Calculated properties

Formula	Case	Theory	Remark	Result
Ba-site-substituted BaZrO3 in the perovskite structure (1 Zn per 8 f.u.)	stress-free P1 structure	r²SCAN+rVV10	not checked against measurements	average bond length at the Ba sites 2.896 angstrom; shortest nearest-neighbour bond length at Ba sites 2.696 angstrom; effective co-ordination number of barium 10.7; maximum atomic displacement of Ba relative to its ideal position 0.15 angstrom; average bond length at the Zn sites 2.058 angstrom; shortest nearest-neighbour bond length at Zn sites 1.983 angstrom
perovskite BaZrO3 with 1 Ba for Zr and 1 O vacancy in 8 formula units	lowest arrangement found, stress-free, space group P1	r²SCAN+rVV10	not checked against measurements	average bond length at the Ba sites 2.859 angstrom; shortest nearest-neighbour bond length at Ba sites 2.398 angstrom; effective co-ordination number of barium 9.5; maximum atomic displacement of Ba relative to its ideal position 0.76 angstrom; average bond length at the Zr sites 2.094 angstrom; shortest nearest-neighbour bond length at Zr sites 1.875 angstrom